Computed values

At the rev-vdW-DF2 level, NbWSe2Te2 (P3m1, trigonal) shows a bulk elastic modulus of 42 GPa.
According to PET-OMat-S (machine-learned potential), B19 TiAu ((100) biaxial strain, ε_∥ = -3%, ε_⊥ = 0) has a ΔE vs. the undeformed cell of 31.52 meV atom⁻¹ and a ⟨σ_∥⟩ (tension positive) of -10.56 GPa.